DFT (r2SCAN) predicts that RbNa$_5$Be$_8$O$_{11}$ [P-1] (for T = 300 K) has a lattice thermal conductivity within one 100 nm grain (a) of 1.9 W/(m K), a lattice thermal conductivity within one 100 nm grain (b) of 1.8 W/(m K) and a lattice thermal conductivity within one 100 nm grain (c) of 0.87 W/(m K).
DFT (r2SCAN) gives Ca$_3$In$_2$O$_6$ [Pmc2$_1$] an elastic constant (C11) of 280 GPa, an elastic constant (C12) of 76.3 GPa, an elastic constant (C13) of 77.5 GPa, an elastic constant (C22) of 226 GPa, an elastic constant (C23) of 81.2 GPa and an elastic constant (C33) of 171 GPa.
DFT (r2SCAN) gives BaZn2O3 [Immm] a highest polar longitudinal frequency of 607 cm-1.
r2SCAN+SOC predicts that Ag2SnTeSe2 [Cmc21] (remark: The undoped crystal's own electrons and holes change the coefficient by 10 μV/K or more up to 10¹⁸ per cm³ at 300 K, up to 10¹⁹ at 600 K and up to 10²⁰ at 900 K, and the second set's often at heavier doping and lower temperature too. Those values, of which some even have their sign reversed, hang on the gap, and on giving electrons and holes the same relaxation time. r2SCAN usually makes a gap too narrow. HSE06 gives these bands a gap of 0.63 eV) has a undoped Seebeck coefficient with scattering by density of states (300 K) of -268 μV/K, a undoped Seebeck coefficient with scattering by density of states (600 K) of -129 μV/K and a undoped Seebeck coefficient with scattering by density of states (900 K) of -88 μV/K.
hybrid DFT (HSE06) predicts that Na6CoSe4 [P63mc] has an electronic permittivity of 4.07, a refractive index of 2.02, a birefringence of 0.034, a reflectance below the gap of 0.114 and an electronic polarisability of 31.9 Å³ per formula unit.
DFT (r2SCAN) gives Ti$_3$NbN$_4$ [Pm-3m] (for T = 300 K) a cubic forces at classical thermal displacements percent of harmonic of 13, a four phonon percent of heat carrying phonons scattering of 33 and a tunnelling percent of conductivity of 2.
r2SCAN+SOC predicts that Ca$_4$Sb$_2$Te [I-42d] has a undoped conductivity over relaxation time (a, 900 K) of 0.0021 ×10¹⁸ per Ω m s and a undoped conductivity over relaxation time (c, 900 K) of 0.0019 ×10¹⁸ per Ω m s.
r2SCAN+U predicts that Ba$_3$CaMo$_2$O$_9$ [C2] (remark: without LO-TO splitting) has a top optical phonon of 809 cm⁻¹.
r2SCAN and r2SCAN+rVV10 predicts that AgAlGeSe$_4$ [I-4] (remark: signs depend on the cell's orientation) has an ions' part of the Pockels coefficient (r41) of 1.84 pm/V, an ions' part of the Pockels coefficient (r63) of 0.14 pm/V, an ions' part of the Pockels coefficient (r51) of -0.11 pm/V and an ions' part of the Pockels coefficient (r13) of 0.34 pm/V.
r2SCAN+SOC gives electrons as charge carriers in CdZn$_4$S$_5$ [P3m1] a Seebeck coefficient at 600 K (doping 1e+18 per cm³) of -389 μV/K, a Seebeck coefficient at 600 K (doping 1e+19 per cm³) of -196 μV/K and a Seebeck coefficient at 600 K (doping 1e+20 per cm³) of -45 μV/K.
DFT (r2SCAN) predicts that BaCaGe [P4/nmm] has a vibrational free energy (50 K) of 20 meV/atom, a vibrational free energy (100 K) of 13 meV/atom, a vibrational free energy (200 K) of -15 meV/atom, a vibrational free energy (298 K) of -55 meV/atom, a vibrational free energy (600 K) of -221 meV/atom and a vibrational free energy (1000 K) of -501 meV/atom.
r2SCAN+rVV10 gives Sr$_6$TeSe$_3$S$_2$ [C2/m] a rms displacement along one axis at 298 K (Sr) of 0.098 Å, a rms displacement along one axis at 298 K (Te) of 0.092 Å, a rms displacement along one axis at 298 K (Se) of 0.096 Å and a rms displacement along one axis at 298 K (S) of 0.099 Å.
DFT (r2SCAN) gives SrYCuSe$_3$ [Cmcm] an electron Frohlich coupling of 1.69, an electron polaron binding of 41 meV, an electron polaron mass of 0.89 m_e, a hole Frohlich coupling of 1.73, a hole polaron binding of 42 meV and a hole polaron mass of 0.92 m_e.
DFT (r2SCAN) gives NiPt$_8$ [I4/mmm] a net moment of 0.32 μB per atom.
hybrid DFT (HSE06) gives HP3-silicon(IV) sulfide an electronic permittivity of 4.70, a refractive index of 2.17, a birefringence of 0.019, a reflectance below the gap of 0.136 and an electronic polarisability of 8.84 Å³ per formula unit.
DFT-PBEsol predicts that YMn2Si2 [I4/mmm] has a resistivity at 300 K of 30.0 μΩ cm.
r2SCAN+rVV10 and r2SCAN gives MgHg2S3 [Imm2] a mean longitudinal polar phonon of 26 meV.
DFT (r2SCAN) predicts that SrVAsO$_6$ [P-31c] has a nearest neighbours (As–O) of 1.83 Å, a nearest neighbours (V–O) of 1.87 Å and a nearest neighbours (Sr–O) of 2.53 Å.
hybrid DFT (HSE06) gives AgMgF$_3$ [R-3c] an electronic permittivity of 2.45, a refractive index of 1.56, a birefringence of 0.002, a reflectance below the gap of 0.048 and an electronic polarisability of 4.63 Å³ per formula unit.
HSE06+SOC gives hole-type charge carriers in IrSbS$_4$ [C2/m] a Seebeck coefficient at 300 K (doping 1e+18 per cm³) of 613 μV/K, a Seebeck coefficient at 300 K (doping 1e+19 per cm³) of 418 μV/K, a Seebeck coefficient at 300 K (doping 1e+20 per cm³) of 246 μV/K and a Seebeck coefficient at 300 K (doping 1e+21 per cm³) of 125 μV/K.
r2SCAN+U+rVV10 and HSE06 predicts that Fe$_3$Sb$_2$O$_4$Br$_4$ [Cmce] (remark: has imaginary modes) has a highest polar longitudinal frequency of 709 cm-1.
r2SCAN+SOC gives TiP$_2$S$_6$ [Fdd2] a undoped carriers of each sign (900 K) of 4.3e+16 per cm³.
DFT (r2SCAN) predicts that In$_2$WO$_6$ [P4$_2$/mnm] has a vibrational free energy (50 K) of 65 meV/atom, a vibrational free energy (100 K) of 64 meV/atom, a vibrational free energy (200 K) of 54 meV/atom, a vibrational free energy (298 K) of 37 meV/atom, a vibrational free energy (600 K) of -51 meV/atom and a vibrational free energy (1000 K) of -224 meV/atom.
r2SCAN+U predicts that AgNiAlF$_6$ [P-31c] has a rms displacement at 298 K (F, c) of 0.138 Å and a rms displacement at 298 K (F, perpendicular to c) of 0.117 Å.